{"formula": "Zr2SrCaO6", "sg": "Amm2, No. 38", "xc": "revPBE", "remark": "doubtful: it includes the strain energy of another functional's geometry", "formation energy [eV per atom]": -3.05}
{"formula": "ZrHf2TiO8", "sg": "C222", "xc": "GGA-PBE", "formation energy [eV per atom]": -3.40}
{"formula": "Sn2GeC5", "sg": "Pmm2, No. 25", "xc": "GGA-PBEsol", "formation energy [eV per atom]": 0.71}
{"formula": "ZrSi2N4", "sg": "Pm, No. 6", "xc": "PET-MAD-S 1.6 (machine-learned potential)", "formation energy [eV per atom]": -1.20}
{"formula": "VTaN2", "sg": "P-6m2, No. 187", "xc": "DFT-LDA", "remark": "doubtful: it includes the strain energy of another functional's geometry", "formation energy [eV per atom]": -1.57}
{"formula": "Pt3Fe2Mn", "sg": "P2/m, No. 10", "xc": "PET-OMat-S (machine-learned potential)", "formation energy [eV per atom]": -0.27}
{"formula": "Ba2CeMoO6", "sg": "P4/mmm", "xc": "LAK", "remark": "doubtful: it includes the strain energy of another functional's geometry", "formation energy [eV per atom]": -3.03}
{"formula": "InTi", "sg": "P-6m2, No. 187", "xc": "MACE-MPA-0 (machine-learned potential)", "formation energy [eV per atom]": -0.02}
{"formula": "InRbS2", "sg": "I-42d, No. 122", "xc": "DFT-LDA", "remark": "doubtful: it includes the strain energy of another functional's geometry", "formation energy [eV per atom]": -1.09}
{"formula": "CdMn2Te3", "sg": "P-3m1", "xc": "GGA-PBE", "formation energy [eV per atom]": -0.16}
{"formula": "W3NbSe6Te2", "sg": "Pm, No. 6", "xc": "optB88-vdW", "formation energy [eV per atom]": -0.49}
{"formula": "Ti4S5Se3", "sg": "P3m1", "case": "P3m1 order with 30% unlike pairs", "xc": "PBE+D3(BJ)", "formation energy [eV per atom]": -1.18}
{"formula": "wurtzite BeTe", "xc": "MACE-MPA-0 (machine-learned potential)", "formation energy [eV per atom]": -0.39}
{"formula": "FeSi", "sg": "P6_3/mmc, No. 194", "case": "starting from the NiAs-type structure", "xc": "vdW-DF", "formation energy [eV per atom]": -0.10, "experiment": "FeSi (P213): formation enthalpy -19 kcal/mol (298 K)"}
{"formula": "VAlS3", "sg": "R32", "xc": "LAK", "remark": "doubtful: it includes the strain energy of another functional's geometry", "formation energy [eV per atom]": -1.17}
{"formula": "Ga4InAs5", "sg": "R3m", "xc": "LAK", "remark": "doubtful: it includes the strain energy of another functional's geometry", "formation energy [eV per atom]": -0.46}
{"formula": "C15 Al2Sc", "sg": "Fd-3m, No. 227", "xc": "r²SCAN", "formation energy [eV per atom]": -0.55, "experiment": "formation enthalpy -141.6 kJ/mol (reaction calorimetry)"}
{"formula": "SnBi2ZnO6", "sg": "Cm, No. 8", "xc": "r2SCAN+rVV10", "remark": "doubtful: it includes the strain energy of another functional's geometry", "formation energy [eV per atom]": -1.50}
{"formula": "HgNiO2", "sg": "R-3m", "xc": "DFT-LDA", "remark": "doubtful: it includes the strain energy of another functional's geometry", "formation energy [eV per atom]": -0.99}
{"formula": "Zr2N2O", "sg": "I4/mmm, No. 139", "xc": "RPBE", "remark": "doubtful: it includes the strain energy of another functional's geometry", "formation energy [eV per atom]": -2.05}
{"formula": "TlGeI3", "sg": "P2_1/m, No. 11", "xc": "GGA-PBE", "formation energy [eV per atom]": -0.57}
{"formula": "NiPdCoFe", "sg": "Pmmm, No. 47", "xc": "PET-OMat-S (machine-learned potential)", "formation energy [eV per atom]": -0.03}
{"formula": "Ga2Se2Te", "sg": "R-3m, No. 166", "xc": "DFT-LDA", "formation energy [eV per atom]": -0.38}
{"formula": "Sb2Te2S", "sg": "R3m", "xc": "rev-vdW-DF2", "formation energy [eV per atom]": -0.19}